First-principles data

hydroxylated m-HfO2(-111) with 2.3 terminal OH, 2.3 bridging OH and 2.3 H2O per nm², Al atom (in C2H6Al; bonded to 2 C, and to 2 O of the surface) of the adsorbed product of the step O-H* + AlMe3 → O-AlMe2* + CH4, coverage 0.76 per nm² by HSE06 ΔSCF on r2SCAN+rVV10 geometries (remark: not checked against measurements; the product may have lower forms) => XPS chemical shift of Al 2p3/2 with respect to Al bound to 3 C in gaseous trimethylaluminium -1.51 eV
chlorinated α-Al2O3(0001), with 5.1 terminal Cl and 5.1 bridging OH per nm², surface Al atom (bonded to 3 O, and to N of the adsorbate; 2.2 Å below the adsorbate-free surface's top heavy atom) beside the adsorbed product of the step O-H* + SiH(NMe2)3 → O-SiH(NMe2)2* + HNMe2, coverage 0.73 per nm² by HSE06 ΔSCF on r2SCAN+rVV10 geometries (remark: its lab check passed, but had no case like this; the product may have lower forms) => Al 2p3/2 binding energy shift relative to the substrate peak -0.02 eV
hydroxylated α-cristobalite SiO2(101) (single silanols, 4.9 OH/nm²), Al atom (bonded to 3 N, and to O of the surface) of intact adsorbed Al(NEt2)3, coverage 0.61 per nm² by PBEsol ΔSCF on r2SCAN+rVV10 geometries (remark: not checked against measurements; at best metastable, as a reacted form is lower) => core-level Al 2p3/2 binding-energy shift (relative to Al bonded to 3 N in gaseous Al(NEt2)3) 0.52 eV
AlN(10-10) (clean surface), surface Al atom (bonded to 3 N, and to C of the adsorbate; 0.2 Å above the adsorbate-free surface's top heavy atom) beside reacted SiMe3(NHSiMe3) (split into C5H16NSi2 (on Al and N) and CH3 (on Al)), coverage 0.59 per nm² by r2SCAN ΔSCF on r2SCAN+rVV10 geometries (remark: its lab check passed, but had no case like this; other products may be lower) => Al 2p3/2 binding energy shift relative to the substrate peak 0.34 eV, initial-state part of BE(Al 2p3/2) − BE(substrate Al 2p3/2) 0.20 eV, Al 2p3/2 core-level shift from the substrate line (final-state part only) 0.14 eV
hydroxyl-terminated wurtzite ZnO(0001) with bridging OH at a surface density of 5.6 nm⁻², Al atom (in C4H10Al; bonded to 2 C, and to 2 O of the surface) of reacted AlEt3 (split into C4H10Al (on O) and C2H5 (on Zn)), coverage 0.92 per nm² by HSE06 ΔSCF on r2SCAN+rVV10 geometries (remark: not checked against measurements; the slab has an unscreened polarization field; other products may be lower) => aluminum 2p3/2 binding energy minus that of aluminum bonded to 3 carbon atoms in gaseous AlEt3 -2.57 eV
clean Cu(111), Al atom (in C2H6Al; bonded to 2 C, and to 3 Cu of the surface) of the adsorbed product of the step AlMe3 → AlMe2* + Me*, coverage 1.14 per nm² by r2SCAN ΔSCF on r2SCAN+rVV10 geometries (remark: not checked against measurements; the product may have lower forms) => core-level Al 2p3/2 binding-energy shift (relative to Al bonded to 3 C in gaseous AlMe3, after adding the adsorbate-free surface's work function) -2.15 eV, initial-state part of the Al 2p3/2 shift (relative to Al bonded to 3 C in gaseous AlMe3, after adding the adsorbate-free surface's work function) 1.08 eV, final-state (screening) part of the Al 2p3/2 shift (relative to Al bonded to 3 C in gaseous AlMe3, after adding the adsorbate-free surface's work function) -3.23 eV